Simulation summary

Compound	Space group	Case	Method	Remark	Result
In₃Ga₂PAs₄	No. 8	-	DFT (PBEsol)	doubtful: the gap is so narrow that the bands may be crossed or inverted	calculated energy gap 0.02 eV
KTlCl2	Fm-3m	(110) surface, 5.3 Å film	HSE06 hybrid DFT	-	specific surface energy 0.13 J/m^2
Co3In	Pm-3m	-	DFT (PBEsol)	-	volume per atom 12.6 Å³/atom
NiAs-type SnCu	No. 194	Co-on-Sn substitution, 1 in every 16 substituted	r2SCAN meta-GGA	-	a-axis length 4.101 Å; cell parameter along the c axis 5.012 Å; mean dopant–neighbour distance over the 6 closest atoms 2.608 Å; relative change in volume per atom -1.849 %
orthorhombic Ti₃Sn(010)	-	10.4-Å-thick slab	HSEsol	doubtful: it includes the strain energy of another functional's geometry	specific surface energy 1.94 J/m^2
LaNiAs₂(100)	No. 129	5.9-Å-thick slab	r2SCAN meta-GGA	-	D(E) averaged from about 0.2 eV below to about 0.2 eV above EF 0.811 states/eV per atom
Sc₄AsS₃(100)	No. 139	10.4-Å-thick slab	HSE06 hybrid DFT	-	D(E) averaged from about 0.2 eV below to about 0.2 eV above EF 0.457 states/eV per atom
Ag₂CuPS₄	No. 39	-	PET-OMat-S+D3(BJ) (machine-learned potential)	-	E_f -0.28 eV per atom
CaCoPdGe₂	No. 119	neutral Ge vacancy, simulation box of 25 atoms	r2SCAN meta-GGA	-	mean outward relaxation of the nearest neighbours around the defect -0.395 Å; largest displacement of a host atom 2.175 Å
Ba₂PbF₆(001)	No. 71	6.4-Å-thick slab	vdW-DF	-	IP 5.14 eV
CoCu₄Al₅(100)	No. 12	15.0-Å-thick slab	r2SCAN meta-GGA	-	specific surface energy 1.79 J/m^2
Y₂RhSn(100)	No. 11	17.4-Å-thick slab	r²SCAN+D3(BJ)	-	specific surface energy 1.30 J/m^2